{"formula": "MnCu2Zn", "sg": "#225", "xc": "DFT (r2SCAN)", "mean atomic volume [Å^3/atom]": 13}
{"formula": "Sr2ZnRhO6", "sg": "I4/m", "xc": "DFT (r2SCAN)", "mean atomic volume [Å^3/atom]": 12}
{"formula": "BiSeCl (bismuth selenochloride)", "sg": "#62", "xc": "r2SCAN+rVV10", "mean atomic volume [Å^3/atom]": 27}
{"formula": "K2Pb2Ti2O7", "sg": "P-3", "xc": "DFT (r2SCAN)", "mean atomic volume [Å^3/atom]": 19}
{"formula": "NiAlTeO6", "sg": "P42nm", "xc": "r2SCAN+U", "mean atomic volume [Å^3/atom]": 10}
{"formula": "RbAg2SbCl6", "sg": "#146", "xc": "r2SCAN+rVV10", "mean atomic volume [Å^3/atom]": 28}
{"formula": "Ta2V3Si4", "sg": "#14", "xc": "DFT (r2SCAN)", "mean atomic volume [Å^3/atom]": 14}
{"formula": "BaTl3", "sg": "#63", "xc": "DFT (r2SCAN)", "mean atomic volume [Å^3/atom]": 33}
{"formula": "BaIn11", "sg": "#141", "xc": "DFT (r2SCAN)", "mean atomic volume [Å^3/atom]": 29}
{"formula": "Co2FeGe", "sg": "P4/mmm", "xc": "DFT (r2SCAN)", "mean atomic volume [Å^3/atom]": 12}
{"formula": "Au8Sn3", "sg": "#12", "xc": "DFT (r2SCAN)", "mean atomic volume [Å^3/atom]": 20}
{"formula": "PaNpVO6", "sg": "#163", "xc": "r2SCAN+U", "mean atomic volume [Å^3/atom]": 14}
{"formula": "Ag2Cu2F5", "sg": "Imma", "xc": "r2SCAN+U", "mean atomic volume [Å^3/atom]": 13}
{"formula": "Cs5V2Cl12", "sg": "#2", "xc": "r2SCAN+U+rVV10", "mean atomic volume [Å^3/atom]": 37}
{"formula": "Ca2Ag2Sn3", "sg": "Cmcm", "xc": "DFT (r2SCAN)", "mean atomic volume [Å^3/atom]": 26}
{"formula": "AgInCl5", "sg": "C2/c", "xc": "r2SCAN+rVV10", "mean atomic volume [Å^3/atom]": 26}